Simulation summary

Formula & Functional & Remark & Result \\
\hline
ScCo/AlP(001) contact & r2SCAN with HSE06 band edges & this method failed its lab check & electron barrier 0.39 eV; hole barrier 1.87 eV \\
rhombohedral Ni₃S₂(101̄1)/cubic SiC₂N₄(100) junction & r2SCAN+rVV10 & - & shortest distance across 1.88 Å; interface dipole -0.88 eV \\